First-principles data

Q: What does DFT-r2SCAN give for L12 VNi3?
A: The largest atom-resolved magnetic moment is 1.14 Bohr magnetons, the net magnetization is 0.00 T, the magnitude of the spin polarization at the Fermi level is 0.00 % and the E(lowest non-FM order) − E(FM) is -18 meV per magnetic atom.

Task: estimate the r2SCAN+rVV10 result for La4Se4I (I4/m, No. 87).
Answer: ΔR between polarizations at 555 nm 7 points

Task: estimate the DFT-r2SCAN result for the (20-1) surface of SnAs (C2/m).
Answer: surface formation energy 0.07 J/m^2

Task: estimate the r2SCAN+D4 result for Hf4C3Cl2 (P-3m1, No. 164).
Answer: heat of formation -1.44 eV atom⁻¹

Q: What does DFT-r2SCAN give for NaSnSi2As3 (P63, No. 173)?
A: The cell volume per atom is 23.1 A^3/atom.

Task: estimate the Boltzmann equation in r2SCAN+rVV10 result for LiTaSe2 (R3m, No. 160) (temperature: 300).
Answer: direction-averaged lattice thermal conductivity κL at 300 K from dispersion-corrected r2SCAN 7.8 W m⁻¹ K⁻¹, lattice contribution to the thermal conductivity along the least conducting axis at 300 K, calculated by solving the BTE with the r²SCAN functional 2.83 W m⁻¹ K⁻¹, κL,max/κL,min at 300 K (r2SCAN, BTE) 3.65, mean phonon Γ/ω at 300 K (r2SCAN BTE) 2.15 % and fractional contribution of intermode tunnelling to κph at T = 300 K from the phonon Boltzmann equation in r2SCAN 0.86 %

Task: estimate the DFT-PBEsol result for Mg3N (R-3c, No. 167).
Answer: mass density 2.00 g/cc, energy relative to competing phases 269 meV per atom and DOS(EF) 0.30 per eV per atom

Q: What does DFT-r2SCAN give for Ta3Ru2 (Cmmm, No. 65) (without spin polarization)?
A: The cell volume per atom is 16.1 A^3/atom.